First-principles data

When NH$_2$NH* on dmbd-precovered Ru(10-15) (1.2 dmbd/nm²) (1.69 nm² cell, dmbd: 2,3-dimethylbutadiene) is calculated with rev-vdW-DF2, the closest N(ads)–Ru(surf) contact is 2.13 angstrom, the N–H bond length in the adsorbate is 1.03 angstrom and the N–N bond distance in the adsorbate is 1.45 angstrom.